{"compound": "the gas-phase dissociative electron attachment e⁻ + GeH3(tBu) → GeH3 + tBu⁻", "method": "B2GP-PLYP-D3(BJ)//ωB97X-D3(BJ)", "remark": "not checked against measurements", "thermochemical threshold energy at 0 K [eV]": 3.13}
{"compound": "rutile TiO₂ with 2 Ti replaced by Sc and 1 oxygen vacancy in a supercell of 16 formula units", "system": "lowest arrangement found, stress-free, space group P1, the ideal rutile cell's axes a ≤ b, single domain at 0 K and fixed strain", "method": "r2SCAN+rVV10 with PBEsol's Born charges and ε∞", "remark": "this method missed its lab check; the rutile cell can't hold a distortion that may lower it; a very soft mode makes the permittivity uncertain along one axis; the cell is polar, so this may be a frozen ferroelectric's response; undoped rutile TiO2 comes out much too soft", "mean static permittivity": 151, "static permittivity along a": 67.7, "static permittivity along b": 68.9, "static permittivity along c": 317}
{"compound": "uncovered (0001) face of cobalt", "system": "C atom (in C10H8Co; bonded to H, 2 C and Co; one of 8 alike) of reacted CoCp2 (split into C10H8Co (on Co) and 2 × H (on Co)), coverage 1.19 per nm²", "method": "r2SCAN on r2SCAN+rVV10 geometries", "remark": "other products may be lower", "Bader charge of C (ground state) [e]": -0.14, "Bader charge of C (with the core hole, counting its charge) [e]": -1.23, "adsorbate's gain of Bader electrons with the core hole (which overstates the charge transfer)": 0.89, "range of the initial-state C 1s shifts over the like atoms (highest less lowest) [eV]": 0.24}
{"compound": "perovskite SrTiO3 with 4 Ba for Sr in 8 formula units", "system": "one quasi-random cell, (001) film clamped to the lattice of LaNiO3, space group P42mc, pseudocubic axes a ≤ b", "method": "DFT (PBEsol)", "remark": "the same calculation in r2SCAN+rVV10 missed its lab check; functionals give different forms of the perovskite cell; for one orientation of the dopants; the cell is polar, so this may be a frozen ferroelectric's response; r2SCAN+rVV10 missed a lab check of how strain shifts anatase's soft mode; omits the quantum motion that keeps real SrTiO3 non-polar", "soft-mode frequency along a [cm-1]": 217, "soft-mode frequency along b [cm-1]": 217, "soft-mode frequency along c [cm-1]": 164, "soft-mode share of the ionic permittivity along a": 0.59, "soft-mode share of the ionic permittivity along b": 0.59, "soft-mode share of the ionic permittivity along c": 0.57}
{"compound": "a-In–Ga–Zn–O with cation ratio In:Ga:Zn = 1:3:2", "system": "H that isn't a hydroxyl's at an O vacancy holding one H (charge 0; with one electron trapped on metals)", "method": "LAK on r2SCAN geometries", "remark": "not checked against measurements; a learned potential made the glass; such forms are almost never the stable ones; some sites may ionize in a larger cell", "isotropic ¹H hyperfine coupling (mean over 18 sites) [MHz]": 72, "isotropic ¹H hyperfine coupling (lowest of 18 sites) [MHz]": -1, "isotropic ¹H hyperfine coupling (highest of 18 sites) [MHz]": 223, "scatter (1σ) of the isotropic ¹H hyperfine coupling (over 18 sites) [MHz]": 73, "isotropic ¹H hyperfine coupling (mean over the 3 sites where it's bonded to 1 Ga) [MHz]": 47, "isotropic ¹H hyperfine coupling (mean over the 5 sites where it's bonded to 2 Ga) [MHz]": 40}
{"compound": "a-In–Ga–Zn–O with cation ratio In:Ga:Zn = 2:1:1", "system": "Ga atom (bonded to 4 O; 3.21 Å from the defect) at interstitial H (charge +1; as a hydroxyl; nearest metals In at 2.6 Å, In at 2.7 Å, In at 2.7 Å, Zn at 2.8 Å and Ga at 3.2 Å)", "method": "HSE06 on r2SCAN geometries", "remark": "such values missed their lab check; a learned potential made the glass; the sign means little, as η is near 1", "quadrupole coupling C_Q of ⁷¹Ga [MHz]": 16.6}
{"compound": "H₂O₂ on free-standing monolayer MoS₂ with 1/16 of the top-layer S atoms removed", "system": "coverage 0.72 per nm², intact", "method": "RPBE-D3//r2SCAN+rVV10", "remark": "not checked against measurements; at best metastable, as a reacted form is lower in r2SCAN+rVV10", "adsorption energy (negative if bound) [eV]": -0.26}
{"compound": "a-Si₃N₄ with an areal density of 4.3 per nm² for NH₂ and 4.3 per nm² for NH", "system": "reaction CF3COOH → O2CCF3* + H* (opening one of the surface's Si-N bonds), 1.16 nm² cell, gas at 10 Pa", "method": "transition-state theory on optB88-vdW//r2SCAN+rVV10", "remark": "r2SCAN+rVV10 missed its lab check on sticking probabilities; its edge-sharing tetrahedra may be unusually reactive; one patch of a glass that a learned potential made; the product can fall back, so it assumes a further step that takes 1 s; the slab has a lower form; with estimated vibrations", "log10 of the net rate per site in s⁻¹, ignoring competing reactions (150 °C)": 3.7, "log10 of the net rate per site in s⁻¹, ignoring competing reactions (250 °C)": 0.5, "log10 of the net rate per site in s⁻¹, ignoring competing reactions (350 °C)": -1.8, "log10 of the net rate per site in s⁻¹, ignoring competing reactions (450 °C)": -3.4}
{"compound": "aqueous cleavage of the Si-C bond of Si(OH)3-CH=CH2 (a cluster model of a low-k film, as made or after a plasma) by F⁻", "system": "3 further explicit waters, etchant at 1 mol/L, associative path", "method": "ωB97M-V/SMD//B3LYP-D4", "remark": "this method missed its lab check", "electronic energy of the reactant complex relative to the separated reactants [kJ/mol]": -60.6, "electronic energy of the first transition state relative to the separated reactants (Si-F forms) [kJ/mol]": -28.5, "electronic energy of the intermediate relative to the separated reactants (adduct) [kJ/mol]": -39.6, "electronic energy of the second transition state relative to the separated reactants (Si-C breaks and 2 H transfers) [kJ/mol]": 74.3, "electronic energy of the product complex relative to the separated reactants [kJ/mol]": -128.5}
{"compound": "loss of one H atom from adsorbed SiHCl to the Mo(110) surface, leaving SiCl* and H*", "method": "rev-vdW-DF2", "remark": "this method missed its lab check", "activation barrier from the adsorbed reactant [eV]": 0.13}
{"compound": "stepped Rh(211) slab with one I-for-Rh substitution in its topmost atomic plane", "system": "I relaxes off the site", "method": "BEEF-vdW on rescaled rev-vdW-DF2 geometries", "remark": "the same calculation in rev-vdW-DF2 missed its lab check on pure metals", "substitution energy (I taken from gaseous HI minus ½ H2, Rh returned to solid Rh) [eV]": -1.86, "segregation energy (from the like site 4.5 Å deep, negative if this site is favored) [eV]": -4.22}
{"compound": "Mg_Si in NiSi₂(111) (Si termination, depth 3.0 Å)", "method": "rev-vdW-DF2", "height of Mg above the clean surface's top atoms [Å]": -2.98, "displacement of Mg from the lattice site [Å]": 0.06, "distance from Mg to the nearest Ni [Å]": 2.45, "distance from Mg to the nearest Si [Å]": 2.71, "Bader charge of Mg [e]": 1.50, "largest displacement of a host atom [Å]": 0.19}
{"compound": "COOH* → CO₂* + H* on the Al-terminated θ-CuAl₂(001) surface", "method": "RPBE//rev-vdW-DF2", "activation barrier from the adsorbed reactant [eV]": 0.90}
{"compound": "N on O's site in amorphous InGaZnO4 (cooled at 270 K/ps)", "system": "charge 0, with N bonded to Zn at 1.89 Å, Zn at 1.94 Å, Zn at 2.11 Å, In at 2.25 Å", "method": "r2SCAN meta-GGA", "remark": "a learned potential made the glass", "Bader charge of that N [e]": -1.17}
{"compound": "alpha-quartz GeO₂", "system": "B_Ge defect, charge 0, spin 1/2, about C1 symmetry, nucleus: Ge with 4 O at 1.74 Å, 4.43 Å from the atom with the most spin", "method": "PBEsol on HSE06 geometries", "quadrupole coupling eQVzz/h of ⁷³Ge [MHz]": 7.79, "net spin on the atom (in its Voronoi cell) [electrons]": 0.000}
{"compound": "metathesis reaction MoF₆ + AlH₃ → MoHF₅ + AlH₂F in the gas phase", "method": "transition-state theory with Eckart tunneling on PW6B95-D3(BJ)//ωB97X-D3(BJ)", "remark": "not checked against measurements; overstated, as the saddle lies below the reactants", "log10 of the rate constant in cm³ molecule⁻¹ s⁻¹ (100 °C, high-pressure limit)": -11.5, "log10 of the rate constant in cm³ molecule⁻¹ s⁻¹ (200 °C, high-pressure limit)": -11.7, "log10 of the rate constant in cm³ molecule⁻¹ s⁻¹ (300 °C, high-pressure limit)": -11.8, "log10 of the rate constant in cm³ molecule⁻¹ s⁻¹ (400 °C, high-pressure limit)": -11.8}